With DFT (PBEsol), we obtain for Rh2CuAl9 (#164) (remark: without LO-TO splitting) a highest phonon wavenumber at q = 0 (without LO–TO splitting) of 401 cm-1.